Simulation summary

NbWS4 (P-6m2), neutral Nb-site vacancy (VNb), pure-element reservoirs, 24-atom supercell by PBE (remark: doubtful: it includes the strain energy of another functional's geometry) => defect formation enthalpy ΔHf 5.3 eV
ordered Sn0.25Ge0.125Si0.625 (R3m), neutral Sn-on-Ge antisite (SnGe), pure-element reservoirs, 32-atom supercell by r²SCAN (remark: doubtful: it includes the strain energy of another functional's geometry) => defect formation enthalpy ΔHf 0.4 eV
Hf3Nb5N8 (Pmm2), neutral Nb vacancy (site 3 of 4), 32-atom cell, from the pure elements by PET-MAD-S 1.6 (machine-learned potential) => defect formation enthalpy ΔHf 2.2 eV
zircon-type ThSiO4, neutral O-site vacancy (VO), pure-element reservoirs, 36-atom supercell by r²SCAN => defect formation enthalpy ΔHf 6.3 eV
trigonal Se (P3221), neutral Se vacancy, 27-atom cell, from the pure elements by PBE+D3(BJ) (remark: doubtful) => defect formation enthalpy ΔHf 1.4 eV
Tl3AsSe3 (R3m), neutral Tl interstitial, 28-atom cell, from the pure elements by PET-MAD-S 1.6 (machine-learned potential) => defect formation enthalpy ΔHf 0.4 eV
SnPb2Si3Ge6 (P31m), neutral Pb-site vacancy (VPb), pure-element reservoirs, 36-atom supercell by PET-OMat-S (machine-learned potential) => defect formation enthalpy ΔHf 0.9 eV
TiMoN (P3m1), neutral N-site vacancy (VN), pure-element reservoirs, 27-atom supercell by r²SCAN => defect formation enthalpy ΔHf 3.1 eV
tsumoite (BiTe), neutral Te-on-Bi antisite (TeBi) (site 3 of 3), 36-atom supercell, Bi-rich conditions by PBE+D3(BJ) (remark: doubtful) => defect formation enthalpy ΔHf 0.5 eV
InGa2AlO6 (Cm), neutral O-site vacancy (VO) (next to 2 Ga and 1 In), pure-element reservoirs, 30-atom supercell by PW91 (remark: doubtful: it includes the strain energy of another functional's geometry) => defect formation enthalpy ΔHf 2.6 eV
GaAlAsBi (R3m), neutral Ga-on-As antisite (GaAs), pure-element reservoirs, 28-atom supercell by PET-OMAD-S (machine-learned potential) => defect formation enthalpy ΔHf 1.2 eV
ordered NbAs0.25P0.75 (C2), neutral P-site vacancy (VP) (site 1 of 2), pure-element reservoirs, 32-atom supercell by MACE-MPA-0 (machine-learned potential) => defect formation enthalpy ΔHf 3.4 eV
TiPtSe4 (P-3m1), neutral Se-site vacancy (VSe) (next to 3 Pt), pure-element reservoirs, 24-atom supercell by optB88-vdW => defect formation enthalpy ΔHf 2.0 eV
MoSSe, neutral Mo-on-Se antisite (MoSe) in a sheet, pure-element reservoirs, 36-atom supercell by MACE-MPA-0 (machine-learned potential) => defect formation enthalpy ΔHf 4.0 eV
AuGaGeSe4 (I-4), neutral Ge-on-Se antisite (GeSe), pure-element reservoirs, 35-atom supercell by r²SCAN (remark: doubtful: it includes the strain energy of another functional's geometry) => defect formation enthalpy ΔHf 1.8 eV
ordered AlSe0.75S0.25 (P3m1), neutral Se-on-S antisite (SeS), pure-element reservoirs, 32-atom supercell by MACE-MPA-0+D3(BJ) (machine-learned potential) => defect formation enthalpy ΔHf 0.3 eV